[ωB97X-D3(BJ)] gaseous SnCl3(OPh)⁻, doublet, anion of: trichloro(phenoxo)tin: largest Cl–Sn–O bond angle = 101 °